Calculated properties

An In atom (with a share of the trapped electrons; neighbours O at 2.14, 2.16, 2.18, 2.33 and 2.41 Å; nearest metal In at 2.97 Å; 2.78 Å from the defect) at interstitial H (charge -1; as a hydroxyl; nearest metals Zn at 2.5 Å, In at 2.8 Å, Ga at 2.9 Å, In at 2.9 Å and Ga at 3.5 Å) in InGaZnO$_4$ (amorphous, low density, 4.75 g/cm³) was studied in HSE06 on r2SCAN geometries (remark: such values missed their lab check, which had only other elements; a learned potential made the glass; it may ionize in a larger cell; metals trap two of the electrons, and in HSE06 such forms are almost never as stable as charge +1; includes a lasting rearrangement of the glass), where its ¹¹⁵In NMR quadrupolar coupling parameter C_Q equals 230 MHz and its EFG asymmetry parameter η equals 0.25.